First-principles data

compound, theory, remark, length of the longest O-C bond within the adsorbed species [Å], maximum C–C bond distance in the adsorbate [Å]
BH2OC(CH3)(CHC(CH3)(O)) adsorbed on Ir(100), rev-vdW-DF2, "a bond is so stretched that an adsorbate may be little more than its pieces; a lower, chelated state may have been missed; some starts fell apart, so it may be short-lived", 1.43, 1.52